DFT results

ScCo4Be8 in I4/mmm by DFT (r2SCAN) => incompressibility 140 GPa
Li2IrPtCdAl3 in Pmm2 by r²SCAN+rVV10 => incompressibility 129 GPa
InTaO2 in P63/mmc by DFT (r2SCAN) => D_calc 9.66 g cm⁻³, E_hull (compound itself excluded from the hull) 238 meV per atom, cohesive energy per atom 5.94 eV per atom, density of states at the Fermi energy 0.28 per eV per atom
Tl2YTaO7 in Cmmm, non-spin-polarized by DFT (r2SCAN) => theoretical VBM–CBM gap 0.89 eV